Computed values

crystal & system & functional & remark & result \\
\hline
gas-phase reaction AlCl2(NCO) → AlCl2 + NCO & - & r2SCAN-D4//PBE0-D3(BJ) & not checked against measurements & bond dissociation enthalpy at 298 K 483.6 kJ mol⁻¹ \\
gas-phase reaction BiMe2(iBu) → BiMe2 + iBu & - & ωB97M-V//PBE0-D3(BJ) & not checked against measurements & bond dissociation enthalpy at 298 K 203.5 kJ mol⁻¹; ΔG$_{rxn}$ at 298 K and 1 bar 147 kJ mol⁻¹; ΔG$_{rxn}$ at 500 K and 1 bar 107 kJ mol⁻¹; ΔG$_{rxn}$ at 700 K and 1 bar 68 kJ mol⁻¹ \\
gas-phase reaction TaCl5 → TaCl4 + Cl & - & PBE0-D3(BJ) & - & bond dissociation enthalpy at 298 K 352.0 kJ mol⁻¹; reaction entropy change at 298 K, 1 bar 149 J/(mol K) \\
gas-phase reaction ZnMe(NC4H8) → ZnMe + NC4H8 & NC4H8: pyrrolidino & ωB97M(2)//PBE0-D3(BJ) & not checked against measurements & bond dissociation enthalpy at 298 K 295.7 kJ mol⁻¹ \\
gas-phase reaction Hf(NMe2)4(PMe3) → Hf(NMe2)4 + PMe3 & - & ωB97M-V//PBE0-D3(BJ) & not checked against measurements & bond dissociation enthalpy at 298 K 49.8 kJ mol⁻¹; ΔG$_{rxn}$ at 298 K and 1 bar -5 kJ mol⁻¹; ΔG$_{rxn}$ at 500 K and 1 bar -43 kJ mol⁻¹; ΔG$_{rxn}$ at 700 K and 1 bar -80 kJ mol⁻¹ \\
gas-phase reaction La(dmap)3 → La(dmap)2 + dmap & dmap: 1-dimethylamino-2-propoxo & ωB97M(2)//PBE0-D3(BJ) & not checked against measurements; the functionals disagree widely & bond dissociation enthalpy at 298 K 518.2 kJ mol⁻¹ \\
gas-phase reaction NbMeCl4 → NbCl4 + Me & - & ωB97M(2)//PBE0-D3(BJ) & not checked against measurements & bond dissociation enthalpy at 298 K 167.9 kJ mol⁻¹ \\
the gas-phase reaction GaH2(NMe2) → GaH(NMe2) + H & - & ωB97M-V//PBE0-D3(BJ) in PySCF & not checked against measurements & bond dissociation enthalpy at 298 K 345.1 kJ mol⁻¹ \\
gas-phase reaction ZnMe2(NH2Me) → ZnMe2 + MeNH2 & - & r2SCAN-D4//PBE0-D3(BJ) & not checked against measurements & bond dissociation enthalpy at 298 K 35.6 kJ mol⁻¹ \\
gas-phase reaction SiH3F → SiH3 + F & - & ωB97M(2)//PBE0-D3(BJ) & - & bond dissociation enthalpy at 298 K 624.8 kJ mol⁻¹ \\
the gas-phase reaction AsMe2(nPr) → AsMe2 + nPr & - & ωB97M(2)//PBE0-D3(BJ) & - & bond dissociation enthalpy at 298 K 271.2 kJ mol⁻¹ \\
gas-phase reaction BCl2(hfac) → BCl2 + hfac & hfac: hexafluoroacetylacetonato & ωB97M-V//PBE0-D3(BJ) & not checked against measurements & bond dissociation enthalpy at 298 K 541.4 kJ mol⁻¹; ΔG$_{rxn}$ at 298 K and 1 bar 476 kJ mol⁻¹; ΔG$_{rxn}$ at 500 K and 1 bar 430 kJ mol⁻¹; ΔG$_{rxn}$ at 700 K and 1 bar 385 kJ mol⁻¹ \\
the gas-phase reaction HfPh(OMe)3 → Hf(OMe)3 + Ph & - & CCSD(T)//PBE0-D3(BJ) & not checked against measurements & bond dissociation enthalpy at 298 K 364.3 kJ mol⁻¹ \\
the gas-phase reaction ZnCl2(PMe3) → ZnCl2 + PMe3 & - & ωB97M-V//PBE0-D3(BJ) & not checked against measurements & bond dissociation enthalpy at 298 K 94.0 kJ mol⁻¹; ΔG$_{rxn}$ at 298 K and 1 bar 58 kJ mol⁻¹; ΔG$_{rxn}$ at 500 K and 1 bar 31 kJ mol⁻¹; ΔG$_{rxn}$ at 700 K and 1 bar 4 kJ mol⁻¹ \\
gas-phase reaction YCl3(NHMe2) → YCl3 + HNMe2 & - & r2SCAN-D4//PBE0-D3(BJ) & not checked against measurements & bond dissociation enthalpy at 298 K 159.3 kJ mol⁻¹ \\
gas-phase reaction TaF5(NH2Me) → TaF5 + MeNH2 & - & ωB97M-V//PBE0-D3(BJ) & not checked against measurements & bond dissociation enthalpy at 298 K 143.1 kJ mol⁻¹; ΔG$_{rxn}$ at 298 K and 1 bar 97 kJ mol⁻¹; ΔG$_{rxn}$ at 500 K and 1 bar 66 kJ mol⁻¹; ΔG$_{rxn}$ at 700 K and 1 bar 35 kJ mol⁻¹ \\
gas-phase reaction YCp2(OiPr) → YCp2 + OiPr & - & PBE0-D3(BJ) & not checked against measurements & bond dissociation enthalpy at 298 K 466.8 kJ mol⁻¹; reaction entropy change at 298 K, 1 bar 176 J/(mol K) \\
gas-phase reaction SiCl3(NH2) → SiCl2(NH2) + Cl & - & ωB97M(2)//PBE0-D3(BJ) & - & bond dissociation enthalpy at 298 K 466.4 kJ mol⁻¹ \\
gas-phase reaction HfCl3(OiPr) → HfCl2(OiPr) + Cl & - & PBE0-D3(BJ) & not checked against measurements & bond dissociation enthalpy at 298 K 506.6 kJ mol⁻¹; reaction entropy change at 298 K, 1 bar 134 J/(mol K) \\
the gas-phase reaction Ga(nPr)Cl2 → GaCl2 + nPr & - & ωB97M(2)//PBE0-D3(BJ) & not checked against measurements & bond dissociation enthalpy at 298 K 309.4 kJ mol⁻¹ \\
gas-phase reaction AlCl2 → AlCl + Cl & - & r2SCAN-D4//PBE0-D3(BJ) & not checked against measurements & bond dissociation enthalpy at 298 K 326.2 kJ mol⁻¹ \\
gas-phase reaction Pt(CO)2 → Pt(CO) + CO & - & r2SCAN-D4//PBE0-D3(BJ) & not checked against measurements & bond dissociation enthalpy at 298 K 224.0 kJ mol⁻¹ \\
gas-phase reaction Zr(CF3)(OMe)3 → Zr(CF3)(OMe)2 + OMe & - & ωB97M(2)//PBE0-D3(BJ) & not checked against measurements; a species has a lower, rearranged form & bond dissociation enthalpy at 298 K 479.0 kJ mol⁻¹ \\
gas-phase reaction BCl(NH2)2 → B(NH2)2 + Cl & - & r2SCAN-D4//PBE0-D3(BJ) & not checked against measurements & bond dissociation enthalpy at 298 K 503.4 kJ mol⁻¹ \\